| Crystal | Space group | Functional | Result |
|---|---|---|---|
| cobalt gallium boride Co₂₁Ga₂B₆ | Fm3̄m | r2SCAN meta-GGA | d(log moment)/d(log volume) 1.17; hydrostatic bulk modulus 236 GPa |
| rubidium potassium mercury antimonide Rb₂K₂HgSb₂ | R3̄m | r2SCAN+rVV10 | per-atom electron population of the occupied Rb(4p) states 6.0; band center ε_4p − E_VBM of occupied Rb states -12.00 eV; per-atom electron population of the occupied K(3p) states 6.0; band center ε_3p − E_VBM of occupied K states -14.56 eV; per-atom electron population of the occupied Hg(5d) states 9.9; band center ε_5d − E_VBM of occupied Hg states -7.12 eV |
| sodium calcium protactinium oxide NaCaPaO₄ | Imma | r2SCAN meta-GGA | mean Bader basin volume V_Bader of Na 10.4 Å³; mean Bader basin volume V_Bader of Ca 12.0 Å³; mean Bader basin volume V_Bader of Pa 16.6 Å³; mean Bader basin volume V_Bader of O 19.1 Å³ |
| Na3Cr3SnO8 | R-3m | r2SCAN+U | effective mass of conduction electrons within the a–b plane 1.6 m_e; c-axis electron effective mass 10 m_e |